First-principles data

cubic Cu(100) with an orthorhombic WP2(010) overlayer, lattice match 4 | r2SCAN+rVV10 | ideal work of separation: 2.12 J/m^2 | minimum interfacial distance: 2.13 Å | Φ(WP2) − Φ(Cu): 0.513 eV
rhombohedral MgCN2(01-12)/hexagonal MoSe2(0001) interface | r2SCAN+rVV10 with HSE06 band edges | valence band discontinuity ΔE_v (positive if higher in MgCN2): -0.789 eV | conduction band discontinuity ΔE_c (positive if higher in MgCN2): 2.84 eV
ZrS3/WS2 heterobilayer | r2SCAN+rVV10 with HSE06 band edges | conduction band discontinuity ΔE_c (positive if higher in ZrS3): -0.764 eV
GaN/AlxGa1−xN (x = 0.4375) heterojunction, strained to GaN (10−10) | HSE06 + spin-orbit coupling | conduction band discontinuity ΔE_c (positive if higher in Al0.4375Ga0.5625N): 0.424 eV | computed band gap E_g of GaN: 3.22 eV | computed band gap E_g of Al0.4375Ga0.5625N: 3.91 eV
cubic ZnTe(110) with a rhombohedral RbSmSe2(10-14) overlayer | r2SCAN+rVV10 | ideal work of separation: 0.414 J/m^2 | minimum interfacial distance: 2.51 Å | interfacial dipole: -1.02 eV
Ag(111) on top of polar orthorhombic hafnia-structured HfO2(100) | r2SCAN+rVV10 (remark: this method failed a lab check: a work of adhesion's change between two substrates) | ideal work of separation: 0.690 J/m^2 | work of adhesion (lesser of the work of separation and twice the metal surface energy): 0.685 J/m^2 | Young–Dupré contact angle: 117 °
cubic Na2Sr6Ni (Fm-3m) | r2SCAN meta-GGA | shear modulus G: 7 GPa | Young's modulus (Y): 18 GPa
PtTeSe/ZrS2 heterobilayer | r2SCAN+rVV10 with HSE06 band edges | conduction band discontinuity ΔE_c (positive if higher in PtTeSe): 0.416 eV
tetragonal CaZr2Ir2(105) surface (I4/mmm) | r2SCAN meta-GGA | workfunction: 3.21 eV
HfSeS/MoxW1−xS2 (x = 0.5) heterobilayer | r2SCAN+rVV10 | binding energy per unit area: 15.8 meV/Å² | interlayer distance: 3.35 Å | interfacial dipole: 0.0201 eV
In(101) on top of Sr-terminated SrHfO3(101) | r2SCAN+rVV10 | interfacial distance: 2.76 Å
hexagonal Ga2(HPO3)3 (P63/m) | r2SCAN meta-GGA | formation energy: -1.84 eV/atom